RhBO$_3$ (R-3c), temperature: 300, grain: 20 by Boltzmann equation in PET-MAD, on a structure that the potential relaxed and DFT didn't -> orientationally averaged κ$_{ph}$ at T = 300 K from the BTE with MLIP force constants 53.62 W/mK, lattice thermal conductivity along the most conductive direction at 300 K from the Boltzmann transport equation with a machine-learned potential 55.76 W/mK, phonon thermal conductivity κ$_{ph}$ in the direction where it is lowest, from the Boltzmann equation with an ML potential at 300 K 49.34 W/mK, ratio of maximum to minimum directional lattice thermal conductivity at 300 K from the Boltzmann transport equation with a machine learning interatomic potential 1.13, Tr(κ$_L$)/3 of the isotope-pure crystal at 300 K from the phonon Boltzmann equation with an ML interatomic potential 53.82 W/mK, phonon ⟨Γ/ω⟩ at 300 K (MLIP, BTE) 0.6 %
RbSrBi (P4/nmm), temperature: 300 by Boltzmann equation in PET-MAD, on a structure that the potential relaxed and DFT didn't -> orientationally averaged κ$_{ph}$ at T = 300 K from the BTE with MLIP force constants 0.74 W/mK, lattice thermal conductivity along the most conductive direction at 300 K from the Boltzmann transport equation with a machine-learned potential 0.88 W/mK, phonon thermal conductivity κ$_{ph}$ in the direction where it is lowest, from the Boltzmann equation with an ML potential at 300 K 0.47 W/mK, ratio of maximum to minimum directional lattice thermal conductivity at 300 K from the Boltzmann transport equation with a machine learning interatomic potential 1.89, Tr(κ$_L$)/3 of the isotope-pure crystal at 300 K from the phonon Boltzmann equation with an ML interatomic potential 0.75 W/mK, phonon ⟨Γ/ω⟩ at 300 K (MLIP, BTE) 4.2 %
Ca$_2$LaSbO$_6$ (P2$_1$), temperature: 300 by Boltzmann equation in PET-MAD, on a structure that the potential relaxed and DFT didn't -> orientationally averaged κ$_{ph}$ at T = 300 K from the BTE with MLIP force constants 2.40 W/mK, Tr(κ$_L$)/3 of the isotope-pure crystal at 300 K from the phonon Boltzmann equation with an ML interatomic potential 2.40 W/mK, phonon ⟨Γ/ω⟩ at 300 K (MLIP, BTE) 3.0 %, fractional contribution of the wave-like channel to κ$_{ph}$ at T = 300 K from the BTE using a machine-learning potential (MLP) 19 %, four-phonon scattering fraction for heat-carrying phonons at 300 K (BTE, MLIP) 9 %, Λ$_{50}$ at 300 K (phonon BTE, MLIP) 26.6 nm
ZnSc2Se4 (Fd-3m), temperature: 300, grain: 50 by Boltzmann equation in PET-MAD, on a structure that the potential relaxed and DFT didn't -> orientationally averaged κ$_{ph}$ at T = 300 K from the BTE with MLIP force constants 7.09 W/mK, lattice thermal conductivity along the most conductive direction at 300 K from the Boltzmann transport equation with a machine-learned potential 7.09 W/mK, phonon thermal conductivity κ$_{ph}$ in the direction where it is lowest, from the Boltzmann equation with an ML potential at 300 K 7.09 W/mK, ratio of maximum to minimum directional lattice thermal conductivity at 300 K from the Boltzmann transport equation with a machine learning interatomic potential 1.00, Tr(κ$_L$)/3 of the isotope-pure crystal at 300 K from the phonon Boltzmann equation with an ML interatomic potential 7.23 W/mK, phonon ⟨Γ/ω⟩ at 300 K (MLIP, BTE) 1.2 %
LaSBr (P2$_1$/c), temperature: 300 by Boltzmann equation in PET-MAD, on a structure that the potential relaxed and DFT didn't -> orientationally averaged κ$_{ph}$ at T = 300 K from the BTE with MLIP force constants 1.52 W/mK, lattice thermal conductivity along the most conductive direction at 300 K from the Boltzmann transport equation with a machine-learned potential 1.74 W/mK, phonon thermal conductivity κ$_{ph}$ in the direction where it is lowest, from the Boltzmann equation with an ML potential at 300 K 1.19 W/mK, ratio of maximum to minimum directional lattice thermal conductivity at 300 K from the Boltzmann transport equation with a machine learning interatomic potential 1.46, Tr(κ$_L$)/3 of the isotope-pure crystal at 300 K from the phonon Boltzmann equation with an ML interatomic potential 1.53 W/mK, phonon ⟨Γ/ω⟩ at 300 K (MLIP, BTE) 2.6 %
CdZrV$_2$O$_8$ (cadmium zirconium vanadium oxide) (I-4), temperature: 300 by Boltzmann equation in PET-OMat (on a structure that the potential relaxed and DFT didn't) -> orientationally averaged κ$_{ph}$ at T = 300 K from the BTE with MLIP force constants 2.70 W/mK, lattice thermal conductivity along the most conductive direction at 300 K from the Boltzmann transport equation with a machine-learned potential 3.10 W/mK, phonon thermal conductivity κ$_{ph}$ in the direction where it is lowest, from the Boltzmann equation with an ML potential at 300 K 1.90 W/mK, ratio of maximum to minimum directional lattice thermal conductivity at 300 K from the Boltzmann transport equation with a machine learning interatomic potential 1.60, Tr(κ$_L$)/3 of the isotope-pure crystal at 300 K from the phonon Boltzmann equation with an ML interatomic potential 2.70 W/mK, phonon ⟨Γ/ω⟩ at 300 K (MLIP, BTE) 3.8 %
RbCaAs (rubidium calcium arsenide) (P4/nmm), temperature: 300 by Boltzmann equation in PET-MAD (on a structure that the potential relaxed and DFT didn't) -> orientationally averaged κ$_{ph}$ at T = 300 K from the BTE with MLIP force constants 1.50 W/mK, lattice thermal conductivity along the most conductive direction at 300 K from the Boltzmann transport equation with a machine-learned potential 1.90 W/mK, phonon thermal conductivity κ$_{ph}$ in the direction where it is lowest, from the Boltzmann equation with an ML potential at 300 K 0.80 W/mK, ratio of maximum to minimum directional lattice thermal conductivity at 300 K from the Boltzmann transport equation with a machine learning interatomic potential 2.34, Tr(κ$_L$)/3 of the isotope-pure crystal at 300 K from the phonon Boltzmann equation with an ML interatomic potential 1.50 W/mK, phonon ⟨Γ/ω⟩ at 300 K (MLIP, BTE) 3.5 %
SmHfN$_2$Br (P3m1), temperature: 300 by Boltzmann equation in PET-OMat, on a structure that the potential relaxed and DFT didn't -> orientationally averaged κ$_{ph}$ at T = 300 K from the BTE with MLIP force constants 9.96 W/mK, lattice thermal conductivity along the most conductive direction at 300 K from the Boltzmann transport equation with a machine-learned potential 14.52 W/mK, phonon thermal conductivity κ$_{ph}$ in the direction where it is lowest, from the Boltzmann equation with an ML potential at 300 K 0.83 W/mK, ratio of maximum to minimum directional lattice thermal conductivity at 300 K from the Boltzmann transport equation with a machine learning interatomic potential 17.57, Tr(κ$_L$)/3 of the isotope-pure crystal at 300 K from the phonon Boltzmann equation with an ML interatomic potential 10.20 W/mK, phonon ⟨Γ/ω⟩ at 300 K (MLIP, BTE) 1.0 %